Experimentally, unstrained CaSiO3 (wollastonite, P-1) has a refractive index of 1.61 (at 589 nm, anisotropic crystal). We ran GGA-PBEsol on cubic CaSiO3 perovskite ((110) biaxial strain, ε = +4.5%) and found that its lowest zone-centre optic mode frequency (negative when imaginary) is 122.1 1/cm, its ε∞ (isotropic average) is 3.933 and its zero-frequency electronic refractive index (directional average) is 1.983.
We ran SevenNet-0 (machine-learned potential) on V2MnFe (Fm-3m) and found that its atomic volume is 11.8 Å^3/atom.